Computed values

formula  symmetry  system  method  remark  result
Ba2HgO2Br2  C2/m  -1.2% uniaxial strain along [001]  GGA-PBEsol  -  lowest optical-branch frequency at the BZ center (negative for an imaginary mode) 62.35 cm^-1; average ε_∞ 4.044; directionally averaged long-wavelength refractive index 2.011
LaFeF6  Fm-3m  +1.6% (110) biaxial strain, out-of-plane dimension fixed  HSE  -  lowest optical-branch frequency at the BZ center (negative for an imaginary mode) 56.21 cm^-1
Sr2HfO4  Pbam  -  GGA-PBEsol  -  lowest optical-branch frequency at the BZ center (negative for an imaginary mode) 59.93 cm^-1; average ε_∞ 4.062; directionally averaged long-wavelength refractive index 2.015
CaSc3N  Pm-3m  -  HSE  -  lowest optical-branch frequency at the BZ center (negative for an imaginary mode) 156.5 cm^-1
PtAu2Cu9  P-3m1  -  GGA-PBEsol  -  lowest optical-branch frequency at the BZ center (negative for an imaginary mode) 72.53 cm^-1
Sr2GaO4  I4/mmm  using the Sr2AlO4 cell parameters  r²SCAN  -  lowest optical-branch frequency at the BZ center (negative for an imaginary mode) 125.7 cm^-1
ruthenium monoboride (RuB)  P63/mmc  -  HSEsol  -  lowest optical-branch frequency at the BZ center (negative for an imaginary mode) 195.1 cm^-1
Ti2V2Ru  R-3m  -  r²SCAN  -  lowest optical-branch frequency at the BZ center (negative for an imaginary mode) 177.9 cm^-1
β-gallium(II) sulfide  -  -  SevenNet-0+D3(BJ) (machine-learned potential)  -  lowest optical-branch frequency at the BZ center (negative for an imaginary mode) 26.16 cm^-1
sodium gallate (NaGaO2)  I-42d  -  r2SCAN+D3(BJ)  -  lowest optical-branch frequency at the BZ center (negative for an imaginary mode) 146.6 cm^-1; average ε_∞ 2.957; directionally averaged long-wavelength refractive index 1.720; linear birefringence (e-ray index minus o-ray index) 0.015
Ag2ZnGeSe4  I-42m  -  PET-OMat-S (machine-learned potential)  -  lowest optical-branch frequency at the BZ center (negative for an imaginary mode) 37.07 cm^-1
YLuAl2O6  R-3  -  GGA-PBEsol  -  lowest optical-branch frequency at the BZ center (negative for an imaginary mode) 103.8 cm^-1; average ε_∞ 3.602; directionally averaged long-wavelength refractive index 1.898; linear birefringence (e-ray index minus o-ray index) 0.001
Al2RuPd  Fm-3m  on the lattice of Hf2RuPd  PET-OMAD-S (machine-learned potential)  -  lowest optical-branch frequency at the BZ center (negative for an imaginary mode) 85.02 cm^-1
In4AlP3Sb2  Imm2  under 6 GPa  HSE  -  lowest optical-branch frequency at the BZ center (negative for an imaginary mode) 25.59 cm^-1
Cd3STe2  Imm2  (001) in-plane biaxial strain of -3%  GGA-PBEsol  -  lowest optical-branch frequency at the BZ center (negative for an imaginary mode) 33.33 cm^-1
YOBr  P4/nmm  -  GGA-PBEsol  -  lowest optical-branch frequency at the BZ center (negative for an imaginary mode) 66.99 cm^-1; average ε_∞ 4.212; directionally averaged long-wavelength refractive index 2.052; linear birefringence (e-ray index minus o-ray index) -0.178
Mg2Pd2Zn  Immm  -  GGA-PBEsol  -  lowest optical-branch frequency at the BZ center (negative for an imaginary mode) 66.57 cm^-1
Ca3Be2Cu2As4  P-3m1  -  HSE  -  lowest optical-branch frequency at the BZ center (negative for an imaginary mode) 56.33 cm^-1
SrRhSb  P63/mmc  -  PET-OMAD-S (machine-learned potential)  -  lowest optical-branch frequency at the BZ center (negative for an imaginary mode) 53.37 cm^-1
NaLiZrSe3  C2/m  (001) in-plane biaxial strain of +0.8%  PET-MAD-S 1.6 (machine-learned potential)  -  lowest optical-branch frequency at the BZ center (negative for an imaginary mode) 53.77 cm^-1
B4 magnesium selenide  -  -4.5% (10-10) biaxial strain, out-of-plane dimension fixed  PBEsol+D3(BJ)+SOC  -  lowest optical-branch frequency at the BZ center (negative for an imaginary mode) 36.36 cm^-1
Eu2Cu2SiGe  P-6m2  on the lattice of Ca2Cu2SiGe  r²SCAN  doubtful: it relaxed to a cell whose proportions differ from the given one's by over 8%  lowest optical-branch frequency at the BZ center (negative for an imaginary mode) 76.79 cm^-1
V3Se  Pm-3n  -  GGA-PBEsol  -  lowest optical-branch frequency at the BZ center (negative for an imaginary mode) 158.5 cm^-1
YPt5Al2  I4/mmm  -  r²SCAN  -  lowest optical-branch frequency at the BZ center (negative for an imaginary mode) 73.31 cm^-1